With r2SCAN, we obtain for PaNi₂OsBe₂ (Cmmm, No. 65) (partner: Mg(0001)) a r2SCAN work of adhesion to Mg(0001) of 2.25 J/m2 and a ratio of work of adhesion to work of cohesion for the interface with Mg(0001) (DFT-r2SCAN) of 1.84.